Computed values

RPBE on r²SCAN+rVV10 geometries predicts that a shorted capacitor of wurtzite Al0.67Sc0.33N (0001) on W(110) and under Al(111) (8 cation planes thick, ordered alloy with zigzag chains of the rarer cation, bcc W and fcc Al strained to fit the film, abrupt single-domain model) (remark: not checked against measurements; an electrode reconstructed) has a ΔΦBn (mean of top and bottom interfaces, up minus down polarization) of -0.23 eV and an energy difference between the two polarisation directions (upward minus downward) of 0.48 J m-2.
r²SCAN+rVV10 gives a ferroelectric o-phase (Pca21) Hf₀.₅Zr₀.₅O₂ (001) layer between two grounded N-terminated TiN (111) contacts (8 cation planes thick, ordered alloy, rock-salt TiN strained to fit the film, abrupt single-domain model, polarization counted from cubic fluorite, with 1/2 O added for each outermost cation at its top interface) (remark: not checked against measurements; an electrode reconstructed) a ΔΦBn (mean of top and bottom interfaces, up minus down polarization) of -1.33 eV, an energy difference between the two polarisation directions (upward minus downward) of 1.05 J m-2 and a V_top for equally stable P↑ and P↓ states (first order) of -0.83 V.
PBEsol on r²SCAN+rVV10 geometries gives a shorted capacitor of polar (Pca21) Hf0.5Zr0.5O2 (111) between Ir(111) electrodes (6 cation planes thick, ordered alloy, fcc Ir strained to fit the film, abrupt single-domain model, polarization counted from cubic fluorite, with 1 O added for each outermost cation at its top interface) (remark: not checked against measurements) a ΔΦBn (mean of top and bottom interfaces, up minus down polarization) of -0.10 eV and an energy difference between the two polarisation directions (upward minus downward) of -1.05 J m-2.
PBEsol on r²SCAN+rVV10 geometries gives a ferroelectric o-phase (Pca21) ZrO₂ (001) layer between two grounded Ti-terminated TiN (111) contacts (8 cation planes thick, rock-salt TiN strained to fit the film, abrupt single-domain model, polarization counted from cubic fluorite, with 1/2 N added for each outermost cation at its top interface) (remark: not checked against measurements; a band edge is near the Fermi level in r2SCAN+rVV10, so carriers may spill into the film; electrons in the film probably pin an interface's barrier) a ΔΦBn (mean of top and bottom interfaces, up minus down polarization) of 0.08 eV.
LDA on r²SCAN+rVV10 geometries predicts that a shorted capacitor of wurtzite Al0.67Sc0.33N (0001) on Pt(111) and under Ti(0001) (8 cation planes thick, ordered alloy with zigzag chains of the rarer cation, fcc Pt and hcp Ti strained to fit the film, single domain) (remark: not checked against measurements; an electrode reconstructed; an interface reacted) has a ΔΦBn (mean of top and bottom interfaces, up minus down polarization) of -0.50 eV and an energy difference between the two polarisation directions (upward minus downward) of 2.35 J m-2.
LDA on r²SCAN+rVV10 geometries gives a shorted capacitor of polar (Pca21) Hf0.5Zr0.5O2 (001) on Ti-ended TiN(111) and under Nb-ended NbN(111) (8 cation planes thick, ordered alloy, rock-salt TiN and rock-salt NbN strained to fit the film, abrupt single-domain model, polarization counted from cubic fluorite) (remark: not checked against measurements; an electrode reconstructed; a band edge may be pinned at the Fermi level; electrons in the film probably pin an interface's barrier) a ΔΦBn (mean of top and bottom interfaces, up minus down polarization) of -0.06 eV.
PBEsol on r²SCAN+rVV10 geometries gives a shorted PbTiO₃-based FeCAP (P4mm phase, (001) orientation) with Ir(001) electrodes (16 cation planes thick, ending in TiO₂ below and PbO above, fcc Ir strained to fit the film, abrupt single-domain model) (remark: not checked against measurements; carriers spilled into the film in r2SCAN+rVV10, so barriers and fields reflect a pinned band edge, not the interface) a ΔΦBn (mean of top and bottom interfaces, up minus down polarization) of 0.61 eV.
TASK on r²SCAN+rVV10 geometries predicts that a shorted capacitor of wurtzite Al0.67Sc0.33N (0001) between Ti-ended TiN(111) electrodes (8 cation planes thick, ordered alloy with zigzag chains of the rarer cation, rock-salt TiN strained to fit the film, abrupt single-domain model, with Al in place of all the outermost cations at its top interface) (remark: not checked against measurements; the electrode is strained by up to 5.6%) has a ΔΦBn (mean of top and bottom interfaces, up minus down polarization) of -0.12 eV.
PBEsol on r²SCAN+rVV10 geometries gives the short-circuited W(110)/Pca2_1-ZrO₂(001)/W(110) heterostructure (8 cation planes thick, bcc W strained to fit the film, abrupt single-domain model, polarization counted from cubic fluorite, with 1/2 O removed and 1/2 F added for each outermost cation at its top interface) (remark: not checked against measurements) a ΔΦBn (mean of top and bottom interfaces, up minus down polarization) of -0.10 eV and an energy difference between the two polarisation directions (upward minus downward) of -0.08 J m-2.
PBEsol on r²SCAN+rVV10 geometries gives the short-circuited Mo(110)/Pca2_1-HfO₂(001)/Mo(110) heterostructure (8 cation planes thick, bcc Mo strained to fit the film, abrupt single-domain model, polarization counted from cubic fluorite, with 1/2 N added for each outermost cation at its top interface) (remark: not checked against measurements) a ΔΦBn (mean of top and bottom interfaces, up minus down polarization) of -0.26 eV and an energy difference between the two polarisation directions (upward minus downward) of -0.10 J m-2.